Simulation summary

| compound | system | method | remark | ¹⁷O quadrupolar coupling constant C_Q [MHz] | quadrupolar asymmetry parameter η_Q |
|---|---|---|---|---|---|
| am-InGaZnO4 | O atom (neighbours Zn at 2.07 Å (which has 4 O), In at 2.20 Å (5 O), In at 2.29 Å (5 O), In at 2.36 Å (5 O); 2.4 Å from the defect) at an O vacancy holding one H (charge -1; as H on metal; the missing O was bonded to 3 In; nearest metals In at 1.9 Å, In at 2.0 Å, In at 2.2 Å, Zn at 3.0 Å and In at 3.1 Å) | LAK on r²SCAN geometries | such values missed their lab check; a learned potential made the glass; it may ionize in a larger cell; metals trap two of the electrons, and in HSE06 such forms are almost never as stable as charge +1 | 4.40 | 0.57 |